Simulation summary

Mo2Cr (space group I4/mmm) by PBE => V/N 14.4 Å3/atom
rhombohedral Al<sub>2</sub>AsBi(11-20) slab (space group R3m), 6.3 Å slab by PBE+D3 => electron work function 4.57 eV